Simulation summary

Crystal & System & Theory & Remark & Core-level N 1s binding energy (from the vacuum level of the adsorbate-free surface, calibrated to one measured line) [eV] & Core-level N 1s binding-energy shift (relative to the substrate's own line) [eV] & Initial-state part of the N 1s shift (relative to the substrate's own line) [eV] & Final-state (screening) part of the N 1s shift (relative to the substrate's own line) [eV] \\
\hline
(0001) surface of β-Si3N4 with NH2 and NH coverages of 6.0 and 6.0 nm⁻² & surface N atom (bonded to 2 Si, and to Hf of the adsorbate; 1.4 Å below the adsorbate-free surface's top heavy atom) beside the adsorbed product of the step N-H* + Hf(OMe)4 → N-Hf(OMe)3* + MeOH, at a coverage of 0.67/nm² & r²SCAN ΔSCF on r²SCAN+rVV10 geometries & its lab check passed, but had no case like this; the product may have lower forms & 399.54 & -0.88 & -0.77 & -0.11 \\